crystal	space group	method	result	observed
MoSeS	P-3m1	optB86b-vdW	crystal density 5.96 g cm⁻³; energy relative to competing phases 10 meV atom⁻¹	-
zinc-blende GaSb	-	DFT (r2SCAN)	crystal density 5.52 g cm⁻³; cohesive energy of the solid 2.93 eV atom⁻¹	density = 5.6137 g/cm³ (single crystal, 298 K), cohesive energy = 580 kJ/mol (zinc blende)
Ag2MgSiS4	I-42m	r2SCAN+rVV10	crystal density 3.85 g cm⁻³; energy relative to competing phases 42 meV atom⁻¹; cohesive energy of the solid 3.91 eV atom⁻¹	-
YCI	C2/m	rev-vdW-DF2	crystal density 5.17 g cm⁻³; energy relative to competing phases -34 meV atom⁻¹; N(E_F) 0.30 per eV per atom	-
Sc11W12SbO48	P2/m	r2SCAN+U	crystal density 7.01 g cm⁻³; energy relative to competing phases 23 meV atom⁻¹	-
Pr3TaO4Br6	P63/m	r2SCAN+rVV10	crystal density 6.15 g cm⁻³; energy relative to competing phases 3 meV atom⁻¹	-
Ta2Ir3B5	Imm2	DFT (r2SCAN)	crystal density 15.04 g cm⁻³; energy relative to competing phases 55 meV atom⁻¹; cohesive energy of the solid 7.36 eV atom⁻¹; N(E_F) 0.25 per eV per atom	-
Cu3AsS4	I-42m	DFT (r2SCAN)	crystal density 4.51 g cm⁻³; energy relative to competing phases 22 meV atom⁻¹; cohesive energy of the solid 3.58 eV atom⁻¹; N(E_F) 0.03 per eV per atom	density = 4.4 g/cm³ (luzonite)
PdRh2Te6	C2/m	r2SCAN+rVV10	crystal density 8.22 g cm⁻³; energy relative to competing phases 15 meV atom⁻¹; cohesive energy of the solid 3.88 eV atom⁻¹; N(E_F) 0.37 per eV per atom	-
HfMo2	Fd-3m	DFT (r2SCAN)	crystal density 11.43 g cm⁻³; energy relative to competing phases -117 meV atom⁻¹; cohesive energy of the solid 6.04 eV atom⁻¹; N(E_F) 0.47 per eV per atom	HfMo2 (phase not stated): density = 11.5 g/cm³ (approximate)
Ba3(AsO4)2	R-3m	DFT (r2SCAN)	crystal density 5.57 g cm⁻³; energy relative to competing phases -171 meV atom⁻¹; cohesive energy of the solid 5.18 eV atom⁻¹	density = 5.6 g/cm³ (trigonal)
Ti2Cr3Si	P63/mmc	DFT (r2SCAN)	crystal density 5.86 g cm⁻³; energy relative to competing phases 140 meV atom⁻¹; cohesive energy of the solid 4.30 eV atom⁻¹; N(E_F) 0.89 per eV per atom	-